Crystal	Symmetry	System	Theory	Remark	Result
Ti2CSi MAX phase	-	(0001)-plane biaxial strain: +1.5%	mBEEF	-	energy relative to the unstrained cell 4.823 meV/atom; mean in-plane stress, positive in tension 5.000 GPa
La4Se3S3	Pmc21	-	r²SCAN+SOC	-	volume 26.9 Å³ per atom
BaSrRu4Ge2AsP	Amm2	-	PET-OMAD-S (machine-learned potential)	-	transverse speed of sound in a polycrystal 2.713 km/s; elastic Debye temperature 334.0 K
In5N3P2	R-3m	-	DFT (r2SCAN)	-	volume 15.7 Å³ per atom
HfIrCoAl	F-43m	-	DFT (PBEsol)	-	density of states within about 0.2 eV of the Fermi level 0.382 states/eV per atom; mean Fermi velocity 3.837 10⁵ m/s; spin polarisation near the Fermi level 48.37 %; shear modulus (Hill average) 82.49 GPa; Young's modulus (Hill average) 218.4 GPa; elastic constant C11 282.5 GPa
SrCaMgAsSb	Cmc21	-	DFT (PBEsol)	doubtful	mean electronic relative permittivity 9.844; mean lattice thermal conductivity at 300 K 2.348 W/(m K); mean lattice thermal conductivity at 300 K with a single isotope of each element 2.365 W/(m K); long-wavelength refractive index (mean over directions) 3.138
chalcopyrite CdSnAs2	-	-	DFT (PBEsol)	-	lowest optical phonon at the zone centre (negative if imaginary) 40.03 cm⁻¹
PdSe2Br6	P-1	4 GPa	vdW-DF3-opt1	-	volume 24.8 Å³ per atom
Ni4AlAs3	P-6m2	-	HSE12s+SOC	-	density of states within about 0.2 eV of the Fermi level 0.326 states/eV per atom
Rb3YI6	R-3	-	DFT-LDA	-	lowest optical phonon at the zone centre (negative if imaginary) 33.35 cm⁻¹
CsRbHBr	R3m	-	DFT (r2SCAN)	-	calculated band gap 3.56 eV
ZnSc2InN	P4/mmm	-	rev-vdW-DF2	-	formation energy -0.81 eV per atom